Simulation summary

Fe2CoNi [P4/mmm, tetragonal] by AM05 (remark: doubtful: it includes the strain energy of another functional's geometry) => energy of formation 0.01 eV/atom
ZrAlN2 [P-3m1, trigonal] by BLYP (remark: doubtful: it includes the strain energy of another functional's geometry) => energy of formation -1.14 eV/atom